{"formula": "AuCuCoSn", "sg": "P3m1", "case": "at 10 GPa", "xc": "PET-OMat-S (machine-learned potential)", "volume [Å³/atom]": 16.1}
{"formula": "Zr₂RuSi₂", "sg": "Immm", "case": "-0.5% uniaxial strain along [001]", "xc": "PET-OMat-S (machine-learned potential)", "lowest zone-center optical phonon frequency (negative if imaginary) [cm-1]": 156.7}